Computed values

Task: estimate the r²SCAN + spin-orbit coupling result for Sn3TlNa5 (space group P21/c, no. 14).
Answer: hole-band spin splitting 0.00 meV, valence-band linear Rashba/Dresselhaus spin-splitting coefficient 0.00 eV Å, CB spin splitting 0.00 meV and spin-splitting parameter α of the conduction band 0.00 eV Å